compound  space group  functional  volume [Å³/atom]
trigonal BaCdO<sub>8</sub>S<sub>2</sub>  P321  HSE  15.2